Crystal	Method	Remark	Rate per path of hopping in the easiest direction (25 °C) [s⁻¹]	Rate per path of hopping in the easiest direction (100 °C) [s⁻¹]
a single Mn adatom on Cu(110) under 3% of biaxial tension	transition-state theory on RPBE with r2SCAN+rVV10's prefactor	not checked against measurements; the adatom is metastable, as it's lower once it enters or rearranges the surface	1.9e+10	4.7e+10